DFT results

1. AgAsBr4 (C2/m): PBE+D3(BJ) mean distance d_avg of the 6 nearest atoms from the Ag site 2.865 Å
2. SnAgIn3 (Cm): DFT-PBEsol mean distance d_avg of the 6 nearest atoms from the Ag site 2.916 Å